Formula & System & Theory & Remark & Ru 3d5/2 binding energy (referenced to the Fermi level, calibrated to one measured line) [eV] & Ru 3d5/2 binding energy shift relative to the substrate peak [eV] \\
\hline
adsorbate-free Ru(0001) & surface Ru atom (bonded to 9 Ru, and to S of the adsorbate; 0.1 Å above the adsorbate-free surface's top heavy atom; one of 2 alike) beside reacted SF4 (split into F3S (on Ru) and F (on Ru)), coverage 0.99 per nm² & RPBE ΔSCF on r2SCAN+rVV10 geometries & its lab check passed, but had no case like this; other products may be lower & 279.70 & -0.29 \\